Simulation summary

Task: estimate the PBEsol on rescaled r2SCAN geometries result for an additional O atom in a-Ta4N5 (in one cell, at the most stable site, with nearby atoms Ta 2.13, Ta 2.15, Ta 2.25, Ta 2.33, N 2.44 Å away, without zero-point energy) (remark: not checked against measurements; a most stable site has a host atom moved to another place, and a lower one may have been missed; a learned potential made the glass).
Answer: energy of solution per solute atom at the most favorable site with respect to gas-phase triplet O2 -4.48 eV

Q: What does HISS give for tungsten substituting for hafnium (WHf) in ferroelectric orthorhombic HfO2 (total magnetic moment 1 μB for q = +1 and 2 μB for q = 0) (remark: such values missed their lab check)?
A: The vertical emission energy for recombination of a conduction band electron with the defect in charge state +1 is 2.06 eV, the vertical optical transition energy for electron ionization at q = 0 is 4.13 eV, the vertical emission energy for radiative hole capture at charge state 0 is 2.84 eV and the vertical optical transition energy for hole ionization at q = +1 is 4.90 eV.

Q: What does r2SCAN+rVV10 give for the etch step H2O2(g) → H2O (near the surface, with no covalent bond to it) + O (on a further C and a further H), with the surface's C-H parted (the first reaction of H2O2 near the C-C back bond of (*C)2(*CH)CH) on H-terminated diamond(100)-(2×1) with one H per dimer atom (1.01 nm^2 surface supercell) (remark: its electronic state is in doubt)?
A: The net Bader charge on the reacting C atom at the saddle point is 0.01 e.

Q: What does harmonic transition-state theory on r2SCAN+rVV10//rev-vdW-DF2 give for the reaction N2H4* → 2 NH2* on Ir(111) precovered with 1.9 (EtCp) per nm² (cell cross-section 1.61 nm^2) (remark: the same calculation in rev-vdW-DF2 missed its lab check on clean surfaces' barriers; any barrier to entering the layer is left out)?
A: The log₁₀ of the reaction probability per gas-surface collision at 300 °C, without blocking by the layer is 0.0.

Q: What does DFT-HSE06 give for Ga on Si's site next to a vacancy of Si in diamond cubic Si (space group Fd-3m) (in its lowest form at each charge)?
A: The relaxation volume of the defect with charge 0 is -8.2 Å³, the minimum dE_f/dε over defect orientations for biaxial tensile strain in the (001) plane, charge state 0 is 24 meV/%, the max. slope of formation energy vs. (001) biaxial tensile strain across orientational variants of the defect, charge 0 is 140 meV/%, the strain sensitivity of the defect formation energy under [110] uniaxial tensile stress, signed minimum over orientations (q = 0) is -13 meV/% and the strain sensitivity of the defect formation energy under [110] uniaxial tensile stress, signed maximum over orientations (q = 0) is 121 meV/%.

Task: estimate the r2SCAN+rVV10 result for the reaction Ga(CH3)3(g) → Ga(CH3)2* + CH3* (dissociative adsorption; Ga(CH3)2 goes to the As atom and CH3 to the In atom) at a threefold atom at the trench's edge and the dimer atom that it bears (bare In and bare As) on clean β2(2×4)-reconstructed InAs(001) (periodic surface cell, 2.96 nm²).
Answer: R(Ga-As) in the transition-state geometry, new bond 2.59 Å, R(C-In) in the transition-state geometry, new bond 2.41 Å, d(Ga–C) at the TS (bond cleaved) 2.26 Å and lower bound on the imaginary vibrational wavenumber of the transition state 20 cm⁻¹

Q: What does DFT-HSE06 give for Sb on Y's site in cubic Y2O3 (space group Ia-3) (charge -3, spin 1/2, on the Y site with 6 O at a mean 2.28 Å, about C2 symmetry, nucleus: O with 4 Y at 2.19 to 2.33 Å, 3.73 Å from the atom with the most spin, mean of 2 alike) (remark: this charge is never the stable one)?
A: The smallest-magnitude principal value of the ¹⁷O hyperfine tensor is -11.4 MHz, the ¹⁷O A-tensor eigenvalue of intermediate magnitude is -11.6 MHz, the ¹⁷O principal hyperfine coupling constant (largest in magnitude) is -23.5 MHz and the core contribution to the ¹⁷O Fermi contact term is 3.07 MHz.

Task: estimate the HSE06 on r2SCAN geometries result for a Ga atom (neighbours O at 1.86, 1.89 and 1.90 Å; H at 1.54 Å; nearest metal Ga at 3.09 Å; 1.54 Å from the defect) at an O vacancy holding one H (charge -1; as H on metal; the missing O was bonded to 3 Ga; nearest metals Ga at 1.7 Å, Ga at 1.8 Å, Ga at 2.2 Å, In at 3.2 Å and Ga at 3.4 Å) in amorphous In-Ga-O with In:Ga = 1:5 (remark: such values missed their lab check; a learned potential made the glass; metals trap two of the electrons, and in HSE06 such forms are almost never as stable as charge +1).
Answer: ⁷¹Ga quadrupole coupling C_Q (eQV_zz/h) -15.8 MHz and quadrupolar asymmetry 0.89

Task: estimate the r2SCAN with HSE06 band edges result for cerium substituting for magnesium (CeMg) in MgZnO2 (space group Pmc21) (chemically ordered alloy) (remark: an unsure finite-size correction; such peaks were too low in GaN; not checked against measurements).
Answer: emission maximum assuming radiative hole capture by a center of charge +1 1.33 eV

Q: What does PBEsol ΔSCF on r2SCAN+rVV10 geometries give for a C atom (in C5H7O2; bonded to O and 2 C; one of 2 alike) of reacted acetylacetone (enol) (split into C5H7O2 (on Al) and H (on O)) on clean a-Al2O3 slab (adsorbed at an areal density of 0.90/nm²) (remark: one small patch, and a learned potential made the glass; other products may be lower; less sure, as electrons probably drifted into a level that the hole pulls down)?
A: The BE(C 1s) relative to E_vac of the surface prior to adsorption (single-line experimental calibration) is 293.20 eV.

Q: What does r2SCAN + T-matrix and Boltzmann transport give for Cr on Ge's site in zinc-blende GeSi (space group F-43m) (ordered model, charge -1, 3 unpaired electrons, no free-carrier scattering, 1e20 defects/cm³) (remark: this method missed its lab check on dopants that give free carriers; leaves out scattering by the defect's spin or reorientation; rough, as its electronic state depends on the k-points; the real, disordered material conducts heat much less well)?
A: The mean phonon-defect scattering rate at 0.5 THz (force-constant perturbation only) is 2.1 ns⁻¹, the mean phonon-defect scattering rate at 1 THz (force-constant perturbation only) is 770 ns⁻¹, the mean phonon-defect scattering rate at 1.5 THz (force-constant perturbation only) is 78 ns⁻¹, the mean phonon-defect scattering rate at 2 THz (force-constant perturbation only) is 43 ns⁻¹, the mean phonon-defect scattering rate at 3 THz (force-constant perturbation only) is 100 ns⁻¹ and the mean phonon-defect scattering rate at 4 THz (force-constant perturbation only) is 78 ns⁻¹.

Q: What does PBEsol + SOC + Landauer transport give for O at the Σ13(510)[001] symmetric tilt GB in bcc W (interstitial solute, areal density 3.91 nm⁻²) (remark: the same calculation in r2SCAN missed its lab check on pure metals' clean boundaries; may not be converged)?
A: The added area-specific resistance vs. the undoped boundary is 0.749 fΩ m², the area-normalized resistance is 1.69 fΩ m², the mean electron reflectivity is 57.9 % and the ballistic Landauer conductance per unit area is 0.3424 ×10¹⁵ S/m².